compound	system	method	change in the anion's energy on relaxing from the neutral's geometry [eV]
gaseous IrF4	name: iridium tetrafluoride	ωB97M-V//ωB97X-D3(BJ)	-0.28